| Formula | Symmetry | System | Functional | E_form [eV] |
|---|---|---|---|---|
| Ti3AlC2 | P63/mmc | neutral C vacancy, C-rich | r²SCAN | 2.77 |
| Pt8Ni | I4/mmm, #139 | V_Ni^× center, Ni-rich | r²SCAN | 1.04 |
| AlAgLa | Pnma, #62 | V_Al^× center, Al-rich | r²SCAN | 1.25 |
| Nb4SrO6 | P4/mmm, #123 | V_Sr^× center, Sr-rich | r²SCAN | 2.93 |